First-principles data

HfTa₃Zn₈ (space group P3m1, #156) / LDA / density of states within about 0.4 eV of the Fermi level 0.756 states/eV per atom
C₄Si₂TiW (space group P3m1, #156), 10% unlike-species pairs, P3m1 ordering / PBEsol / density of states within about 0.4 eV of the Fermi level 0.306 states/eV per atom / energy relative to the P3m1 order with 20% unlike pairs -1.839 meV/atom
C₁₂H₁₆Cl₂AgN₄O₂ (space group P-1, #2) / r²SCAN (remark: doubtful: a missing or small moment may come from starting with too little spin, or none) / density of states within about 0.4 eV of the Fermi level 0.073 states/eV per atom
CS₂Sc₄Se (space group P-1, #2), (001)-plane biaxial strain: +2.4%, cell clamped out of plane / r²SCAN / density of states within about 0.4 eV of the Fermi level 0.346 states/eV per atom / energy relative to the unstrained cell 15.48 meV/atom / mean in-plane stress, positive in tension 5.682 GPa
Fe₅SiSn₂ (space group Cmmm, #65) / HSE06 (remark: not the ground state; doubtful: the run may have ended in a false, metastable or unconverged electronic or spin state) / density of states within about 0.4 eV of the Fermi level 0.367 states/eV per atom / spin polarisation near the Fermi level -32.13 % / largest spin moment on one atom 3.055 μB
S₆Si₅ (space group C2/m, #12), +1.6% [100] uniaxial strain, lateral dimensions fixed / HSE06 / density of states within about 0.4 eV of the Fermi level 0.238 states/eV per atom
Li₃NaO₄Pt (space group Cm, #8), 58% unlike-species pairs, Cm ordering / WC / density of states within about 0.4 eV of the Fermi level 0.728 states/eV per atom
Al₂Ni₉Si (space group P4/mmm, #123), at 4.5 GPa / PBEsol / density of states within about 0.4 eV of the Fermi level 0.949 states/eV per atom
AlGa₄Ir (space group I4/mcm, #140) / WC (remark: doubtful: the result may owe much to the strain of another method's geometry) / density of states within about 0.4 eV of the Fermi level 0.359 states/eV per atom
Ir₉MoV₂ (space group P4/mmm, #123) / HSE06 / density of states within about 0.4 eV of the Fermi level 0.438 states/eV per atom
Mn8Te3Se5 (space group Cm), on the lattice of Zn8Te3Se5 / r2SCAN+rVV10 / density of states within about 0.4 eV of the Fermi level 0.321 states/eV per atom / spin polarisation near the Fermi level -17.01 % / largest spin moment on one atom 4.407 μB
CoIn₃ (space group P4₂/mnm, #136), +0.75% [110] uniaxial strain / optPBE-vdW (remark: doubtful: the average over energy may be far from the value at the Fermi level itself, and can even change the other way) / density of states within about 0.4 eV of the Fermi level 0.461 states/eV per atom